compound  system  functional  remark  d<sub>min</sub>(O–O) [Å]  maximum bond distance r<sub>max</sub>(O–O) [Å]  z coordinate relative to the highest non-hydrogen atom of the slab without adsorbate [Å]
hydroxylated (0001) surface of α-Al<sub>2</sub>O<sub>3</sub> with a bridging OH density of 15.3 nm⁻²  O atom (in C2H6AlO3; bonded to 2 O) of the adsorbed product of the step O-AlMe2* + O3 → O-AlMe(OOOMe)* (earlier: AlMe3 monomer binds at O-H and loses Me as CH4), areal coverage of 0.73 per square nanometer  r²SCAN+rVV10  the product may have lower forms  1.43  1.46  3.1